Simulation summary

Task: estimate the r2SCAN result for Cu1 Ge1 La3 S7 (P6_3).
Answer: mean phonon frequency (La) 109 cm-1, mean phonon frequency (Cu) 139 cm-1, mean phonon frequency (Ge) 213 cm-1 and mean phonon frequency (S) 237 cm-1

Q: What does r2SCAN+rVV10 give for Al1 As1 S1 Si1 (P3m1)?
A: The mean phonon frequency (Al) is 306 cm-1, the mean phonon frequency (Si) is 339 cm-1, the mean phonon frequency (As) is 169 cm-1 and the mean phonon frequency (S) is 254 cm-1.

Task: estimate the r2SCAN result for Cr3 Cu2 Mn1 Se8 (R-3m).
Answer: mean phonon frequency (Cu) 140 cm-1, mean phonon frequency (Mn) 202 cm-1, mean phonon frequency (Cr) 216 cm-1 and mean phonon frequency (Se) 157 cm-1

Q: What does r2SCAN+rVV10 give for SnBSe3 (P1)?
A: The mean phonon frequency (Sn) is 93 cm-1, the mean phonon frequency (B) is 555 cm-1 and the mean phonon frequency (Se) is 155 cm-1.

Q: What does r2SCAN+rVV10 give for ordered Ga0.75Al0.25Sb (P-43m)?
A: The mean phonon frequency (Ga) is 163 cm-1, the mean phonon frequency (Al) is 283 cm-1 and the mean phonon frequency (Sb) is 128 cm-1.

Q: What does r2SCAN give for La1 Ni2 Si2 (I4/mmm)?
A: The mean phonon frequency (La) is 121 cm-1, the mean phonon frequency (Ni) is 157 cm-1 and the mean phonon frequency (Si) is 280 cm-1.

Q: What does r2SCAN give for Ag1 Ga1 Se4 Zn2 (Pm)?
A: The mean phonon frequency is 142 cm-1, the Debye temperature of the mean phonon frequency is 273 K, the widest phonon gap is 9 cm-1, the zero point energy is 26.5 meV/atom and the isochoric specific heat at 298 K is 0.305 J/(g K).

Task: estimate the r2SCAN+U result for orthorhombic NdCoO3 (Pnma).
Answer: mean phonon frequency (Nd) 142 cm-1, mean phonon frequency (Co) 322 cm-1 and mean phonon frequency (O) 441 cm-1

Q: What does r2SCAN give for double perovskite Ba2YSbO6?
A: The mean phonon frequency (Ba) is 96 cm-1, the mean phonon frequency (Y) is 212 cm-1, the mean phonon frequency (Sb) is 250 cm-1 and the mean phonon frequency (O) is 383 cm-1.

Task: estimate the r2SCAN result for Bi1 Cu2 O4 (I4_1/a).
Answer: mean phonon frequency (Bi) 92 cm-1, mean phonon frequency (Cu) 245 cm-1 and mean phonon frequency (O) 400 cm-1

Q: What does r2SCAN give for Ba5 La1 O6 (C2/m)?
A: The mean phonon frequency (Ba) is 97 cm-1, the mean phonon frequency (La) is 126 cm-1 and the mean phonon frequency (O) is 245 cm-1.

Q: What does r2SCAN+U give for NbV2O6 (P1)?
A: The mean phonon frequency (Nb) is 253 cm-1, the mean phonon frequency (V) is 310 cm-1 and the mean phonon frequency (O) is 448 cm-1.

Q: What does r2SCAN give for SrAl4S7 (Pmn21)?
A: The mean phonon frequency (Sr) is 68 cm-1, the mean phonon frequency (Al) is 335 cm-1 and the mean phonon frequency (S) is 251 cm-1.

Q: What does r2SCAN+rVV10 give for Cu1 Sc1 Te2 (C2/m)?
A: The mean phonon frequency (Cu) is 119 cm-1, the mean phonon frequency (Sc) is 176 cm-1 and the mean phonon frequency (Te) is 111 cm-1.

Task: estimate the r2SCAN result for Ba1 Cu2 F7 (C2/c).
Answer: mean phonon frequency 251 cm-1, Debye temperature of the mean phonon frequency 481 K, widest phonon gap 36 cm-1, zero point energy 46.7 meV/atom and isochoric specific heat at 298 K 0.545 J/(g K)

Task: estimate the r2SCAN result for Ba4In6O13 (Iba2).
Answer: mean phonon frequency (Ba) 105 cm-1, mean phonon frequency (In) 170 cm-1 and mean phonon frequency (O) 359 cm-1

Q: What does r2SCAN+rVV10 give for ordered Ca3BiAs0.5P0.5 (P2_1/c)?
A: The mean phonon frequency (Ca) is 156 cm-1, the mean phonon frequency (Bi) is 61 cm-1, the mean phonon frequency (As) is 149 cm-1 and the mean phonon frequency (P) is 242 cm-1.

Q: What does r2SCAN give for calcite-type ScBO3 (R-3c)?
A: The mean phonon frequency (Sc) is 268 cm-1, the mean phonon frequency (B) is 892 cm-1 and the mean phonon frequency (O) is 506 cm-1.

Q: What does r2SCAN give for YCuSi (P63/mmc)?
A: The mean phonon frequency (Y) is 134 cm-1, the mean phonon frequency (Cu) is 155 cm-1 and the mean phonon frequency (Si) is 272 cm-1.

Q: What does r2SCAN+U give for MgNiPt2O6 (Cmmm)?
A: The mean phonon frequency (Mg) is 261 cm-1, the mean phonon frequency (Ni) is 295 cm-1, the mean phonon frequency (Pt) is 206 cm-1 and the mean phonon frequency (O) is 534 cm-1.

Q: What does r2SCAN give for sulvanite Cu3VS4?
A: The mean phonon frequency (Cu) is 143 cm-1, the mean phonon frequency (V) is 323 cm-1 and the mean phonon frequency (S) is 284 cm-1.

Task: estimate the r2SCAN result for N6 W1 Zr3 (Cmc2_1).
Answer: mean phonon frequency (Zr) 201 cm-1, mean phonon frequency (W) 202 cm-1 and mean phonon frequency (N) 524 cm-1

Task: estimate the r2SCAN result for Mg1 O4 Pt1 Zn1 (Imma).
Answer: mean phonon frequency (Mg) 354 cm-1, mean phonon frequency (Zn) 179 cm-1, mean phonon frequency (Pt) 203 cm-1 and mean phonon frequency (O) 494 cm-1

Q: What does r2SCAN give for Ba2 O5 Sc2 (Pnma)?
A: The mean phonon frequency (Ba) is 109 cm-1, the mean phonon frequency (Sc) is 290 cm-1 and the mean phonon frequency (O) is 354 cm-1.